First-principles data

## V₂O₅ (vanadium pentoxide), 2D form
r2SCAN meta-GGA results
IP: 9.18 eV

## InGaSe₂, 2D form, biaxial in-plane strain ε = +0.75%
HSE06 hybrid DFT results
remark: doubtful
IP: 6.39 eV

## InNbS₄, 2D form
DFT (PBE) results
IP: 6.14 eV

## W₂Se₃S, 2D form, biaxial in-plane strain ε = +1%
HSE06@PBE results
IP: 5.41 eV

## BiScSeTe₂, 2D form, uniaxial strain εxx = +2.4%, x ∥ shortest lattice vector
DFT (PBEsol) results
IP: 5.46 eV

## SnMgO₂, 2D form, biaxial in-plane strain ε = +1%
r2SCAN meta-GGA results
IP: 5.41 eV

## WS₂ (tungsten disulfide), 2D form
HSE06@PBE results
IP: 5.91 eV

## ZrMo₂O₈ (zirconium molybdate), 2D form
PBE+D2 results
IP: 8.80 eV